DFT results

Calculations on the reaction Al(NMe3)* + 3 F* → Al vacancy + AlF3(NMe3)(g) at a top Al atom (originally bonded to 6 F) on (01-12) surface of α-AlF₃ at its hexacoordinate site (1.92 nm² slab cell) with ωB97M-V//r2SCAN+rVV10 (remark: not checked against measurements; a state may be metastable) yield an energy to desorb the etch product of 5.18 eV.

With r2SCAN+rVV10, we obtain for the reaction Zr(OH)2* + 2 F* → Zr vacancy + ZrF2(OH)2(g) at a top Zr atom (originally bonded to 6 F; already out on the surface, 6.4 Å from its lattice site) on m-ZrO₂(-111) fluorinated to 18.0 F per nm² (rebuilt surface geometry, in-plane cell area 1.33 nm²) (remark: not checked against measurements; a state may be metastable; includes a rearrangement of the surface; the surface has many rebuilt forms, and lower ones may exist; the surface is metastable, as it has a lower form) an energy to desorb the etch product of 3.35 eV.

With ωB97M-V//r2SCAN+rVV10, we obtain for the reaction Zr(C2H5)3* + F* → Zr vacancy + ZrF(C2H5)3(g) at a top Zr atom (originally bonded to 6 F) on β-ZrF4(-111) (1.80 nm² cell) (remark: not checked against measurements) an energy to desorb the etch product of 1.61 eV.

With r2SCAN+rVV10, we obtain for the reaction GaBr* + 2 F* → Ga vacancy + GaF2Br(g) at a top Ga atom (originally bonded to 5 F) on 5-fold site on the GaF₃(01-12) surface (2.01 nm² slab cell) (remark: not checked against measurements; a state may be metastable) an energy to desorb the etch product of 4.43 eV.

With r2SCAN+rVV10, we obtain for the reaction Y(SCH3)3* + 3 H* (on O) → Y vacancy holding 3 H + Y(SCH3)3(g) at a top Y atom (originally bonded to 5 O) on bare bixbyite Y2O3(111) (1.94 nm² cell) (remark: not checked against measurements; a state may be metastable) an energy to desorb the etch product of 7.26 eV.